Simulation summary

We ran r2SCAN meta-GGA on Zn2P3N6 (space group I-43m) and found that its magnetic moment is 0.00 μB/atom. When Y3BiS6 (space group Ia-3) is calculated with r2SCAN meta-GGA, the calculated band gap is 2.15 eV.